| Formula | Space group | Case | Functional | Change in the relaxation volume on pairing [Å³] | Largest displacement of a host atom [Å] | Bader charge of Si [e] | Shortest Si-Mo distance [Å] | Displacement of Si off the lattice site [Å] | Bader charge of Cl [e] |
|---|---|---|---|---|---|---|---|---|---|
| cubic Mo | Im-3m, #229 | substitutional Si-Cl pair (both on Mo sites), 108-site supercell, 3.58 Å apart on lattice sites 3.15 Å apart, no shared host neighbours | r²SCAN | 0.5 | 0.09 | -0.58 | 2.74 | 0.01 | -0.79 |